* Sn2Pd4Ba3 (No. 12): r²SCAN electrons per atom (filled shells, Ba 5p) 6.0, band centre from the Fermi level (filled shells, Ba 5p) -13.89 eV, electrons per atom (filled shells, Pd 4d) 9.5, band centre from the Fermi level (filled shells, Pd 4d) -2.77 eV, electrons per atom (filled shells, Sn 5s) 1.6, band centre from the Fermi level (filled shells, Sn 5s) -7.41 eV
* FeCa2N2 (No. 62): r²SCAN energy above hull 88 meV/atom, cohesive energy 4.49 eV/atom, density 3.44 g/cm³
* AlFeTa4 (No. 124): r²SCAN plasma frequency 1.76 eV, rms Fermi velocity 1.71 ×10⁵ m/s, resistivity times mean free path 29.2 ×10⁻¹⁶ Ω m², lowest plasma frequency 1.67 eV, highest plasma frequency 1.80 eV, resistivity times mean free path along best axis 27.7 ×10⁻¹⁶ Ω m²
* V2CrNi (P4/mmm): r²SCAN energy of formation -0.06 eV per atom